GeSi3O8 (P321), P321 order with 50% unlike pairs by rigid-ion Morse (force field) -> total-energy difference E − E(ordered P3) -0.006 meV/atom